First-principles data

Formula & System & Theory & Shortest H–Co distance between the molecule and the surface (H in the molecule, Co in the surface) [Å] & Height of the precursor's Co relative to the undisturbed layer's topmost non-H atom [Å] & net Bader charge on the adsorbed molecule [e] \\
\hline
pristine Co(0001) & bis(cyclopentadienyl)cobalt adsorbed on a full inhibitor layer of (dimethylamino)trimethylsilane (bound by SiMe3(NMe2) → SiC5H14N* + ½ H2; 2.0 per nm²), less one molecule per cell,, in-plane cell area 1.47 nm² & r²SCAN+rVV10 & 2.81 & -0.5 & 0.21 \\